With r2SCAN on r2SCAN+rVV10 geometries, we obtain for 2H-MoS2 (P63/mmc) with Br on 6.25% of the S sites (2.3×10²¹ cm⁻³) (bulk layered crystal, periodic array of neutral dopants, at the undoped r2SCAN+rVV10 lattice, no spin-orbit coupling) (remark: not checked against measurements; its carriers are neither clearly free nor bound) a shift on doping of the fourth-lowest level into which the conduction band edge splits of 0.151 eV and a spectral weight of the fourth-lowest level into which the conduction band edge splits of 8 %.